Calculated properties

formula & symmetry & method & result \\
\hline
Rb2SnBr2Cl4 & I4/mmm & r2SCAN+rVV10 & electron DOS effective mass 0.43 m_0; conduction band effective density of states N_c at 300 K 7.2e+18 cm⁻³; CB1–CB2 separation 3.58 eV; m_h 1.6 m_0; valence band DOS mass 4.3 m_0; effective DOS N_v (T = 300 K) 2.2e+20 cm⁻³ \\
Ga2Se6Zn3 & R3 & r²SCAN & electron DOS effective mass 0.18 m_0; conduction band effective density of states N_c at 300 K 2e+18 cm⁻³; CB1–CB2 separation 0.91 eV; m_h 0.90 m_0; valence band DOS mass 2.1 m_0; effective DOS N_v (T = 300 K) 7.8e+19 cm⁻³ \\
Fe2OTe3Zn2 & P-4m2 & r²SCAN & electron DOS effective mass 1.7 m_0; conduction band effective density of states N_c at 300 K 5.6e+19 cm⁻³; energy offset of the next same-spin conduction band 0.11 eV; m_h 1.2 m_0; valence band DOS mass 3.4 m_0; effective DOS N_v (T = 300 K) 1.6e+20 cm⁻³ \\
BaCa3S4 & P4/mmm & r2SCAN+rVV10 & electron DOS effective mass 0.64 m_0; conduction band effective density of states N_c at 300 K 1.3e+19 cm⁻³; CB1–CB2 separation 0.00 eV; m_h 0.78 m_0; valence band DOS mass 3.1 m_0; effective DOS N_v (T = 300 K) 1.4e+20 cm⁻³ \\